First-principles data

V6CrGe (No. 200), at p = 9 GPa | TPSS | DOS within ~0.2 eV of EF 0.792 states/eV per atom
SrCaMg2Ag4 (No. 25), -1.2% equibiaxial strain in (010) | r2SCAN+rVV10 | DOS within ~0.2 eV of EF 0.447 states/eV per atom